DFT results

At the HSE06 level, CaRh₂GeP [I4mm] shows a density of states within about 0.4 eV of the Fermi level of 0.340 states/eV per atom.

At the optB88-vdW level, the (100) surface plane of YCoSb₂ [P4/nmm] (film thickness 8.5 Å) shows a density of states within about 0.2 eV of the Fermi level of 0.647 states/eV per atom, a spin polarisation near the Fermi level of -8.43 % and a largest spin moment on one atom of 0.671 μB.

According to HSE06, Cd₅Hg₂Se₇ [P1] has a calculated widest gap near the Fermi level of 0.994 eV and a calculated gap between filled and empty levels of 0.994 eV.

At the rVV10 level, the (110) surface of Y3PdCu2 [P4/mmm] (4.9 Å film) (remark: doubtful: it includes the strain energy of another functional's geometry) shows a surface energy of 1.2 J/m².

At the TASK level, the (001) surface plane of IrInO₄ [P2₁/c] (film thickness 10.5 Å) shows a density of states within about 0.2 eV of the Fermi level of 0.374 states/eV per atom.

According to r²SCAN, the (101) surface plane of SrCa₂Au₃ [P4/mmm] (film thickness 10.3 Å) has a density of states within about 0.2 eV of the Fermi level of 0.634 states/eV per atom.

According to PBEsol, the (100) surface plane of ZrIn₃ [I4/mmm] (film thickness 8.4 Å) has a work function of 4.2 eV.

According to rVV10, the neutral V_Au defect (site 2 of 2) in AuI [C2/m] (calculated in a cell of 32 atoms) has a mean outward shift of the defect site's first shell of neighbours of -0.135 Å and a largest shift of a host atom of 0.198 Å.